Calculated properties

CaCuF4 [Pnc2]; hybrid DFT (HSE06); magnitude of the largest Cu magnetic moment within atomic spheres: 0.82 μ_B
orthorhombic Ti6Rh5Cu [Immm]; DFT (r2SCAN); NN Ti–Rh separation: 2.64 Å; NN Ti–Cu separation: 2.67 Å
monoclinic Ba2Pd6GaGe [C2/m]; DFT (r2SCAN); optical absorption per unit volume of a small spherical particle in water between 400 and 700 nm: 17 μm²/μm³; optical absorption per unit volume of a small spherical particle in water between 700 and 1350 nm: 6.6 μm²/μm³
tetragonal MnRh4Al5 [P4/mmm]; DFT (r2SCAN); ⟨V_Bader⟩(Mn): 16.3 Å^3; ⟨V_Bader⟩(Rh): 21.6 Å^3; ⟨V_Bader⟩(Al): 6.1 Å^3
tetragonal HfZrPdZn [P4mm]; DFT (r2SCAN); main component V_zz of the EFG tensor at Hf: 0.38 ×10²¹ V/m²; η of the EFG at Hf: 0.59; modulus of the hafnium nuclear quadrupole coupling e²Qq/h: 30.8 MHz; maximum hafnium nuclear quadrupole resonance (NQR) frequency: 6.36 MHz; main component V_zz of the EFG tensor at Zr: -2.08 ×10²¹ V/m²; η of the EFG at Zr: 0.21
orthorhombic Ce3Rh2Si2 [Pbcm]; DFT (r2SCAN); 5d orbital population per Ce atom (occupied states): 2.2; occupied Ce 5d band center relative to the Fermi level: -2.35 eV; 4f orbital population per Ce atom (occupied states): 1.1; occupied Ce 4f band center relative to the Fermi level: -0.49 eV; 4d orbital population per Rh atom (occupied states): 8.3; occupied Rh 4d band center relative to the Fermi level: -2.86 eV
tetragonal Ni9Rh2Cu [P4/mmm]; DFT (r2SCAN); Rh magnetic moment: 0.89 μ_B
Mg5PdAg4 [P4/mmm]; DFT (r2SCAN); reflection dip wavelength λ_dip: 600 nm; reflectance at the dip: 70 %
Rb2TcI2Br4 [C2/m]; r2SCAN+rVV10; effective mass of holes normal to the (100) plane: 0.73 m₀; hole mass parallel to the c-axis: 1.9 m₀; m_h* (∥ b): 2.0 m₀
tetragonal PrCoIn5 [P4/mmm]; DFT (r2SCAN); 5d-projected local density of states at the Fermi level per eV per praseodymium atom: 0.39; 3d-projected local density of states at the Fermi level per eV per cobalt atom: 0.75; 5s-projected local density of states at the Fermi level per eV per indium atom: 0.036; 5p-projected local density of states at the Fermi level per eV per indium atom: 0.18
monoclinic Sc2Ni6Ga [C2/m]; DFT (r2SCAN); ħω_p: 3.10 eV; Fermi-surface rms average of v_F: 2.81 ×10⁵ m/s; product of electrical resistivity ρ and carrier mean free path λ: 15.4 ×10⁻¹⁶ Ω m²; minimum plasma frequency: 2.69 eV; plasma frequency along the direction where it is highest: 3.49 eV; ρ × λ (best axis): 13.0 ×10⁻¹⁶ Ω m²
Ca8Ag2Sn [C2/m]; DFT (r2SCAN) (remark: elastically unstable); C46: 4.6 GPa